Calculations on the gas-phase reaction Ru(chd)(CO)2 + Si(OH)3(Si(OH)3) → Ru(Si(OH)3)2(chd)(CO)2 (second reactant: a molecular model of an oxygen vacancy, which is an Si-Si bond; surface modeled: silica; chd: 1,3-cyclohexadiene) with transition-state theory with Eckart tunneling on ωB97M-V//ωB97X-D3(BJ) (remark: not checked against measurements; overstated, as the saddle lies below the reactants) yield a log₁₀ reaction probability per collision (100 °C, high-pressure limit) of -4.9, a log₁₀ reaction probability per collision (200 °C, high-pressure limit) of -5.5, a log₁₀ reaction probability per collision (300 °C, high-pressure limit) of -5.9 and a log₁₀ reaction probability per collision (400 °C, high-pressure limit) of -6.1.

With transition-state theory with Eckart tunneling on ωB97M-V//ωB97X-D3(BJ), we obtain for the bimolecular gas-phase exchange WBr5 + Si2H6 → WHBr4 + SiH3SiH2Br (remark: not checked against measurements; strong spin-orbit coupling is left out) a log₁₀ reaction probability per collision (100 °C, high-pressure limit) of -12.0, a log₁₀ reaction probability per collision (200 °C, high-pressure limit) of -10.7, a log₁₀ reaction probability per collision (300 °C, high-pressure limit) of -9.9 and a log₁₀ reaction probability per collision (400 °C, high-pressure limit) of -9.2.

With transition-state theory on r²SCAN+rVV10, we obtain for the reaction O-H* + Ru(acac)3 → O-Ru(acac)2* + Hacac (Ru(acac)3 = tris(acetylacetonato)ruthenium) at a full inhibitor layer of (dimethylamino)trimethylsilane (bound by SiMe3(NMe2) + H* → SiC3H9* + C2H7N; 2.8 per nm²) on OH-terminated amorphous SiO<sub>2</sub> (4.1 OH nm⁻²) (1.45 nm² surface unit cell, gas-phase pressure of 10 Pa) (remark: not checked against measurements; from a constrained structure, not a true saddle; one patch of a glass that a learned potential made; the slab has a lower form; with estimated vibrations) a log10 of the probability of reaction per gas-surface collision at 250 °C of -37.3.

Calculations on the gas-phase reaction SiCl3(CH2CH2CH3) + Si(OH)3(Si(OH)3) → Si(OH)3(SiCl2(CH2CH2CH3)) + SiCl(OH)3 (second reactant: a molecular model of an oxygen vacancy, which is an Si-Si bond; surface modeled: silica) with transition-state theory with Eckart tunneling on ωB97M-V//ωB97X-D3(BJ) (remark: not checked against measurements; another of the model's groups binds in the highest saddle, which may lie too low) yield a log₁₀ reaction probability per collision (100 °C, high-pressure limit) of -37.8, a log₁₀ reaction probability per collision (200 °C, high-pressure limit) of -31.6, a log₁₀ reaction probability per collision (300 °C, high-pressure limit) of -27.5 and a log₁₀ reaction probability per collision (400 °C, high-pressure limit) of -24.6.

With transition-state theory on r²SCAN+rVV10, we obtain for the reaction [I]* + HfCl4 → Cl* + [I]HfCl3 at a full inhibitor layer of iodoethane (bound by EtI → C2H4* + I* + ½ H2; 2.7 per nm²) on bare tungsten(110) (1.48 nm² surface unit cell, gas-phase pressure of 10 Pa) (remark: not checked against measurements; no saddle was found; the products lie above the transition state; with estimated vibrations) a log10 of the probability of reaction per gas-surface collision at 250 °C of -8.1.

With transition-state theory on HSE06-D3(BJ)//r²SCAN+rVV10, we obtain for the reaction O-H* + Mo(NtBu)2(NMe2)2 → O-Mo(NtBu)2(NMe2)* + HNMe2 (Mo(NtBu)2(NMe2)2 = bis(tert-butylimido)bis(dimethylamido)molybdenum) on a-MoO<sub>3</sub> with 4.1 OH/nm² (Mo native oxide model) (1.46 nm² surface unit cell, gas-phase pressure of 10 Pa) (remark: r2SCAN+rVV10 missed its lab check on sticking probabilities; an upper limit; no saddle was found; one patch of a glass that a learned potential made) a log10 of the probability of reaction per gas-surface collision at 250 °C of 0.0.

With transition-state theory on rev-vdW-DF2//r²SCAN+rVV10, we obtain for the reaction Mo(PhEt)2 → C16H19Mo* + H* (by C-H scission; Mo(PhEt)2 = bis(ethylbenzene)molybdenum) on bare molybdenum(110) (1.12 nm² surface unit cell, gas-phase pressure of 10 Pa) (remark: this method missed its lab check on sticking probabilities; a lower path may exist; a structure isn't fully relaxed; crowded by its periodic images) a log10 of the probability of reaction per gas-surface collision at 250 °C of 0.0.

Calculations on the gas-phase reaction WF6 + cyclo[NHSiH2NHSiH2] → W(cyclo[NSiH2NHSiH2])F5 + HF (second reactant: a molecular model of a silazane ring of two Si; surface modeled: silicon nitride) with transition-state theory with Eckart tunneling on ωB97M-V//ωB97X-D3(BJ) (remark: not checked against measurements; a structure keeps a stray imaginary mode) yield a log₁₀ reaction probability per collision (100 °C, high-pressure limit) of -16.9, a log₁₀ reaction probability per collision (200 °C, high-pressure limit) of -14.5, a log₁₀ reaction probability per collision (300 °C, high-pressure limit) of -12.9 and a log₁₀ reaction probability per collision (400 °C, high-pressure limit) of -11.7.

With transition-state theory with Eckart tunneling on ωB97M-V//ωB97X-D3(BJ), we obtain for the gas-phase reaction Ti(N(CH3)2)4 + cyclo[CH2SiH2CH2SiH2] → Ti(CH2SiH2CH2SiH2N(CH3)2)(N(CH3)2)3 (second reactant: a molecular model of a carbosilane ring of two Si; surface modeled: a low-k organosilicate) (remark: not checked against measurements; another of the model's groups binds in the highest saddle, which may lie too low) a log₁₀ reaction probability per collision (100 °C, high-pressure limit) of -17.6, a log₁₀ reaction probability per collision (200 °C, high-pressure limit) of -15.5, a log₁₀ reaction probability per collision (300 °C, high-pressure limit) of -14.1 and a log₁₀ reaction probability per collision (400 °C, high-pressure limit) of -13.1.

With transition-state theory on rev-vdW-DF2//r²SCAN+rVV10, we obtain for the reaction [Cl]* + Ru(EtCp)2 → EtCp* + [Cl]Ru(EtCp) (Ru(EtCp)2 = bis(ethylcyclopentadienyl)ruthenium) at a full inhibitor layer of chlorotrimethylsilane (bound by SiMe3Cl → SiC3H9* + Cl*; 2.2 per nm²), less one molecule per cell, on bare TiN(100) (1.78 nm² cell, gas at 10 Pa) (remark: not checked against measurements; no saddle was found; the products lie above the transition state; with estimated vibrations) a log10 of the probability of reaction per gas-surface collision at 250 °C of -21.3.

Calculations on the gas-phase reaction Si(CH3)3(NHSi(CH3)3) + Si(NH2)4 → Si(CH3)3(NH2) + Si(CH3)3(NHSi(NH2)3) (second reactant: a molecular model of an amino group; surface modeled: silicon nitride) with transition-state theory with Eckart tunneling on ωB97M-V//ωB97X-D3(BJ) (remark: not checked against measurements; part of the path wasn't followed, so the barrier may be higher) yield a log₁₀ reaction probability per collision (100 °C, high-pressure limit) of -25.0, a log₁₀ reaction probability per collision (200 °C, high-pressure limit) of -21.4, a log₁₀ reaction probability per collision (300 °C, high-pressure limit) of -19.1 and a log₁₀ reaction probability per collision (400 °C, high-pressure limit) of -17.4.

Calculations on the reaction Mo(C6H6)2 → Mo(C6H6)* + C6H6 at a full inhibitor layer of acetic acid (bound by AcOH + NH2* → C2H3O2* + NH3; 4.3 per nm²) on amorphous Si3N4 with 4.3 NH2 and 4.3 NH per nm² (1.16 nm² cell, gas at 10 Pa) with transition-state theory on HSE06-D3(BJ)//r²SCAN+rVV10 (remark: not checked against measurements; a structure isn't fully relaxed; from a constrained structure, not a true saddle; its edge-sharing tetrahedra may be unusually reactive; one patch of a glass that a learned potential made; the slab has a lower form; the true top may be higher; with estimated vibrations) yield a log10 of the probability of reaction per gas-surface collision at 250 °C of -14.2.

With transition-state theory on optB88-vdW//r²SCAN+rVV10, we obtain for the reaction O-H* + AlMe2(OiPr) → O-AlMe2* + iPrOH (AlMe2(OiPr) = isopropoxodimethylaluminium) on OH-terminated amorphous HfO<sub>2</sub> (6.7 OH nm⁻²) (1.19 nm² surface unit cell, gas-phase pressure of 10 Pa) (remark: r2SCAN+rVV10 missed its lab check on sticking probabilities; one patch of a glass that a learned potential made) a log10 of the probability of reaction per gas-surface collision at 250 °C of 0.0.

Calculations on the reaction O-H* + SiHCl3 → O-SiHCl2* + HCl on amorphous Si<sub>2</sub>N<sub>2</sub>O slab bearing NH<sub>2</sub> (1.7 nm⁻²), OH (3.4 nm⁻²) and NH (3.4 nm⁻²) (1.18 nm² surface unit cell, gas-phase pressure of 10 Pa) with transition-state theory on rev-vdW-DF2//r²SCAN+rVV10 (remark: this method missed its lab check on sticking probabilities; its edge-sharing tetrahedra may be unusually reactive; one patch of a glass that a learned potential made; the slab has a lower form) yield a log10 of the probability of reaction per gas-surface collision at 250 °C of -4.2.

With transition-state theory with Eckart tunneling on ωB97M-V//ωB97X-D3(BJ) (ωB97X-V for some structures), we obtain for the gas-phase reaction MoO2Br2 + Si(CH3)(OSiH3)3 → MoO2(CH3)Br + SiBr(OSiH3)3 (second reactant: a molecular model of a methyl; surface modeled: a low-k organosilicate) (remark: not checked against measurements; another of the model's groups binds in the highest saddle, which may lie too low) a log₁₀ reaction probability per collision (100 °C, high-pressure limit) of -31.4, a log₁₀ reaction probability per collision (200 °C, high-pressure limit) of -26.3, a log₁₀ reaction probability per collision (300 °C, high-pressure limit) of -23.0 and a log₁₀ reaction probability per collision (400 °C, high-pressure limit) of -20.6.

With transition-state theory on rev-vdW-DF2//r²SCAN+rVV10, we obtain for the reaction SiH3(NiPr2) → SiH2(NiPr2)* + H* (SiH3(NiPr2) = (diisopropylamino)silane) on bare ruthenium(0001) (1.01 nm² surface unit cell, gas-phase pressure of 10 Pa) (remark: this method missed its lab check on sticking probabilities; a lower, reacted state exists; an upper limit; no saddle was found) a log10 of the probability of reaction per gas-surface collision at 250 °C of 0.0.

Calculations on the gas-phase oxidative-addition pathway from Co(CO)<sub>3</sub> + CH<sub>3</sub>CH<sub>2</sub>I to Co(C<sub>2</sub>H<sub>5</sub>)I(CO)<sub>3</sub> with transition-state theory with Eckart tunneling on ωB97M-V//ωB97X-D3(BJ) (remark: this method missed its lab check on rates; may be far slower at low pressure; backside and radical paths weren't searched) yield a log₁₀ reaction probability per collision (100 °C, high-pressure limit) of -14.5, a log₁₀ reaction probability per collision (200 °C, high-pressure limit) of -12.5, a log₁₀ reaction probability per collision (300 °C, high-pressure limit) of -11.3 and a log₁₀ reaction probability per collision (400 °C, high-pressure limit) of -10.3.

With transition-state theory with Eckart tunneling on ωB97M-V//ωB97X-D3(BJ), we obtain for the gas-phase reaction Ru(dmpd)2 + Si(NH2)4 → Ru(NHSi(NH2)3)(dmpd) + Hdmpd (second reactant: a molecular model of an amino group; surface modeled: silicon nitride; Hdmpd: 2,4-dimethyl-1,3-pentadiene, dmpd: 2,4-dimethylpentadienyl) (remark: not checked against measurements) a log₁₀ reaction probability per collision (100 °C, high-pressure limit) of -18.8, a log₁₀ reaction probability per collision (200 °C, high-pressure limit) of -16.2, a log₁₀ reaction probability per collision (300 °C, high-pressure limit) of -14.5 and a log₁₀ reaction probability per collision (400 °C, high-pressure limit) of -13.3.

With transition-state theory with Eckart tunneling on ωB97M-V//ωB97X-D3(BJ), we obtain for the homogeneous gas-phase protolytic reaction between GeCl<sub>4</sub> and HCOOH producing GeCl<sub>3</sub>OCHO and HCl (remark: this method missed its lab check on rates) a log₁₀ reaction probability per collision (100 °C, high-pressure limit) of -15.4, a log₁₀ reaction probability per collision (200 °C, high-pressure limit) of -13.2, a log₁₀ reaction probability per collision (300 °C, high-pressure limit) of -11.8 and a log₁₀ reaction probability per collision (400 °C, high-pressure limit) of -10.7.

Calculations on the abstraction NbCl<sub>5</sub>(g) + H(g) → NbCl<sub>4</sub>(g) + HCl(g) with transition-state theory with Eckart tunneling on ωB97M-V//ωB97X-D3(BJ) (remark: not checked against measurements) yield a log₁₀ reaction probability per collision (100 °C, high-pressure limit) of -3.7, a log₁₀ reaction probability per collision (200 °C, high-pressure limit) of -3.3, a log₁₀ reaction probability per collision (300 °C, high-pressure limit) of -2.9 and a log₁₀ reaction probability per collision (400 °C, high-pressure limit) of -2.7.

Calculations on the gas-phase oxidative addition of CH<sub>3</sub>OH to Ir(acac)(CO)<sub>2</sub> to give IrH(CH<sub>3</sub>O)(acac)(CO)<sub>2</sub> (acac: acetylacetonate) with transition-state theory with Eckart tunneling on ωB97M-V//ωB97X-D3(BJ) (remark: this method missed its lab check on rates; may be far slower at low pressure) yield a log₁₀ reaction probability per collision (100 °C, high-pressure limit) of -28.3, a log₁₀ reaction probability per collision (200 °C, high-pressure limit) of -23.5, a log₁₀ reaction probability per collision (300 °C, high-pressure limit) of -20.3 and a log₁₀ reaction probability per collision (400 °C, high-pressure limit) of -18.0.

Calculations on the gas-phase protolysis MoCp(CO)2(NO) + N2H4 → Mo(NH2NH)(CO)2(NO) + CpH with transition-state theory with Eckart tunneling on ωB97M-V//ωB97X-D3(BJ) (remark: this method missed its lab check on rates) yield a log₁₀ reaction probability per collision (100 °C, high-pressure limit) of -24.1, a log₁₀ reaction probability per collision (200 °C, high-pressure limit) of -20.3, a log₁₀ reaction probability per collision (300 °C, high-pressure limit) of -17.8 and a log₁₀ reaction probability per collision (400 °C, high-pressure limit) of -16.0.

Calculations on the gas-phase reaction WCl5 + Si(CH3)(OSiH3)3 → W(CH3)Cl4 + SiCl(OSiH3)3 (second reactant: a molecular model of a methyl; surface modeled: a low-k organosilicate) with transition-state theory with Eckart tunneling on ωB97M-V//ωB97X-D3(BJ) (remark: not checked against measurements; strong spin-orbit coupling is left out) yield a log₁₀ reaction probability per collision (100 °C, high-pressure limit) of -26.8, a log₁₀ reaction probability per collision (200 °C, high-pressure limit) of -22.6, a log₁₀ reaction probability per collision (300 °C, high-pressure limit) of -19.8 and a log₁₀ reaction probability per collision (400 °C, high-pressure limit) of -17.9.

With transition-state theory with Eckart tunneling on ωB97M-V//ωB97X-D3(BJ), we obtain for the gas-phase oxidative addition Rh(hfac)(CO)2 + SiH4 → RhH(SiH3)(hfac)(CO)2 (hfac: hexafluoroacetylacetonate) (remark: this method missed its lab check on rates; may be far slower at low pressure) a log₁₀ reaction probability per collision (100 °C, high-pressure limit) of -10.9, a log₁₀ reaction probability per collision (200 °C, high-pressure limit) of -9.4, a log₁₀ reaction probability per collision (300 °C, high-pressure limit) of -8.4 and a log₁₀ reaction probability per collision (400 °C, high-pressure limit) of -7.6.

Calculations on the reaction Mo(C6H6)2 → Mo(C6H6)* + C6H6 at a full inhibitor layer of bis(dimethylamino)dimethylsilane (bound by SiMe2(NMe2)2 + H* → SiC4H12N* + C2H7N; 1.8 per nm²), less one molecule per cell, on OH-terminated amorphous Al<sub>2</sub>O<sub>3</sub> (7.2 OH nm⁻²) (1.11 nm² surface unit cell, gas-phase pressure of 10 Pa) with transition-state theory on optB88-vdW//r²SCAN+rVV10 (remark: not checked against measurements; a structure isn't fully relaxed; from a constrained structure, not a true saddle; one patch of a glass that a learned potential made; the slab has a lower form; the true top may be higher; with estimated vibrations) yield a log10 of the probability of reaction per gas-surface collision at 250 °C of -16.0.

With transition-state theory with Eckart tunneling on ωB97M-V//ωB97X-D3(BJ), we obtain for the gas-phase protolysis MoCl5 + HI → MoCl4I + HCl (remark: this method missed its lab check on rates) a log₁₀ reaction probability per collision (100 °C, high-pressure limit) of -8.7, a log₁₀ reaction probability per collision (200 °C, high-pressure limit) of -7.7, a log₁₀ reaction probability per collision (300 °C, high-pressure limit) of -7.1 and a log₁₀ reaction probability per collision (400 °C, high-pressure limit) of -6.6.

With transition-state theory with Eckart tunneling on ωB97M-V//ωB97X-D3(BJ), we obtain for the bimolecular gas-phase addition step NH<sub>3</sub> + MoO<sub>2</sub>I<sub>2</sub> → MoO(NH<sub>2</sub>)(OH)I<sub>2</sub> (remark: not checked against measurements; may be far slower at low pressure) a log₁₀ reaction probability per collision (100 °C, high-pressure limit) of -18.4, a log₁₀ reaction probability per collision (200 °C, high-pressure limit) of -15.5, a log₁₀ reaction probability per collision (300 °C, high-pressure limit) of -13.6 and a log₁₀ reaction probability per collision (400 °C, high-pressure limit) of -12.2.

With transition-state theory with Eckart tunneling on ωB97M-V//ωB97X-D3(BJ), we obtain for the gas-phase abstraction ZrF4 + CH3 → ZrF3 + CH3F (remark: not checked against measurements) a log₁₀ reaction probability per collision (100 °C, high-pressure limit) of -30.8, a log₁₀ reaction probability per collision (200 °C, high-pressure limit) of -25.0, a log₁₀ reaction probability per collision (300 °C, high-pressure limit) of -21.1 and a log₁₀ reaction probability per collision (400 °C, high-pressure limit) of -18.4.

Calculations on the gas-phase conversion of TiI4 to Ti(SiH3)I3 via silylation by Si2H6 with release of SiH3I with transition-state theory with Eckart tunneling on ωB97M-V//ωB97X-D3(BJ) (remark: not checked against measurements) yield a log₁₀ reaction probability per collision (100 °C, high-pressure limit) of -26.5, a log₁₀ reaction probability per collision (200 °C, high-pressure limit) of -22.0, a log₁₀ reaction probability per collision (300 °C, high-pressure limit) of -19.0 and a log₁₀ reaction probability per collision (400 °C, high-pressure limit) of -16.8.

With transition-state theory with Eckart tunneling on ωB97M-V//ωB97X-D3(BJ), we obtain for the gas-phase ligand exchange Ru(EtCp)(dmpd) + AlH3 → RuH(dmpd) + AlH2(EtCp) (dmpd: 2,4-dimethylpentadienyl) (remark: not checked against measurements; in ωB97M-V at 300 °C it's limited by the products' separation, so only an upper bound; one step's saddle wasn't found in DFT) a log₁₀ reaction probability per collision (100 °C, high-pressure limit) of -27.7, a log₁₀ reaction probability per collision (200 °C, high-pressure limit) of -21.2, a log₁₀ reaction probability per collision (300 °C, high-pressure limit) of -17.0 and a log₁₀ reaction probability per collision (400 °C, high-pressure limit) of -14.0.

Calculations on the gas-phase reaction MoO2Br2 + Si(NH2)(OSiH3)3 → MoO2(NHSi(OSiH3)3)Br + HBr (second reactant: a molecular model of an amino group on oxide; surface modeled: silicon oxynitride) with transition-state theory with Eckart tunneling on ωB97M-V//ωB97X-D3(BJ) (remark: not checked against measurements; another of the model's groups binds in the highest saddle, which may lie too low) yield a log₁₀ reaction probability per collision (100 °C, high-pressure limit) of -13.7, a log₁₀ reaction probability per collision (200 °C, high-pressure limit) of -12.6, a log₁₀ reaction probability per collision (300 °C, high-pressure limit) of -11.8 and a log₁₀ reaction probability per collision (400 °C, high-pressure limit) of -11.2.

Calculations on the gas-phase reaction MoOCl4 + Si(OOH)(OSiH3)3 → Mo(OOSi(OSiH3)3)(OH)Cl4 (second reactant: a molecular model of a hydroperoxide; surface modeled: silica) with transition-state theory with Eckart tunneling on ωB97M-V//ωB97X-D3(BJ) (remark: not checked against measurements; another of the model's groups binds in the highest saddle, which may lie too low) yield a log₁₀ reaction probability per collision (100 °C, high-pressure limit) of -21.9, a log₁₀ reaction probability per collision (200 °C, high-pressure limit) of -19.1, a log₁₀ reaction probability per collision (300 °C, high-pressure limit) of -17.2 and a log₁₀ reaction probability per collision (400 °C, high-pressure limit) of -15.8.